PBEsol predicts that PbSc2Te4 (I-4m2) (at 3 GPa) has an average volume per atom of 29 Å3/atom. vdW-DF-cx gives NiGe2 (Cmce) (+2% biaxial strain in the (001) plane) (remark: doubtful) a strain energy per atom of 7.786 meV atom⁻¹.